Computed values

Compound	Symmetry	System	Method	Result
WNi3Zn2	#123	(110) slab, 3.8 Å thick	HSE12s	mean density of states in a window of roughly ±0.2 eV centred on EF 0.329 states/eV per atom
FeIr2Ni8	#12	(100) slab, 12.3 Å thick	r²SCAN	mean density of states in a window of roughly ±0.2 eV centred on EF 0.890 states/eV per atom; spin polarization ratio near the Fermi energy -58.50 %; maximum site-projected spin moment 3.189 μ_B
PtAu8Ag6	R-3	(0001) surface, 11.6 Å film	r²SCAN+SOC	mean density of states in a window of roughly ±0.2 eV centred on EF 0.309 states/eV per atom
MnCo5	#123	(101) slab, 11.9 Å thick	TASK	mean density of states in a window of roughly ±0.2 eV centred on EF 0.768 states/eV per atom; spin polarization ratio near the Fermi energy -65.99 %; maximum site-projected spin moment 3.651 μ_B
Sc3PTe	P21/m	(010) surface, 7.8 Å film	HISS+SOC	mean density of states in a window of roughly ±0.2 eV centred on EF 0.484 states/eV per atom
TiVAl2	-	(100)-oriented slab, thickness ≈ 8 Å, indexed as {110} in the underlying tetragonal cell	GGA-PBEsol	mean density of states in a window of roughly ±0.2 eV centred on EF 0.748 states/eV per atom
HfZr4C4	#87	-	r²SCAN+SOC	mean density of states in a window of roughly ±0.2 eV centred on EF 0.249 states/eV per atom
CaAu3Sn3	P21/m	(010) surface, 9.4 Å film	r²SCAN+SOC	mean density of states in a window of roughly ±0.2 eV centred on EF 0.369 states/eV per atom
Mg3Y3Zn2Al	P-62m	(10-10) surface, 6.6 Å film	HSE	mean density of states in a window of roughly ±0.2 eV centred on EF 0.757 states/eV per atom
CaMgAuIn	C2/m	-	r²SCAN	mean density of states in a window of roughly ±0.2 eV centred on EF 0.406 states/eV per atom
ScAgAs2	-	(101)-oriented slab, about 11 Å thick, orientation given in the ordered crystal's axes, with lithium in place of the outermost silver	vdW-DF-C09	mean density of states in a window of roughly ±0.2 eV centred on EF 0.410 states/eV per atom
NbMo2Al8	#12	(100) slab, 9.1 Å thick	r²SCAN	mean density of states in a window of roughly ±0.2 eV centred on EF 0.493 states/eV per atom
Y8Al	I4/mmm	(101) surface, 8.7 Å film	GGA-PBEsol	mean density of states in a window of roughly ±0.2 eV centred on EF 1.703 states/eV per atom
Cu2GeTe3	#44	(010) slab, 12.6 Å thick	HSE	mean density of states in a window of roughly ±0.2 eV centred on EF 0.064 states/eV per atom
Mg3Ga2Al	-	(010)-oriented slab, t_film ≈ 7 Å, surface ∥ parent {001}_tet, Ag replacing the outermost Mg	r²SCAN	mean density of states in a window of roughly ±0.2 eV centred on EF 0.464 states/eV per atom
Mg4PtPdGe2	#187	(11-20) slab, 6.6 Å thick	r²SCAN+SOC	mean density of states in a window of roughly ±0.2 eV centred on EF 0.423 states/eV per atom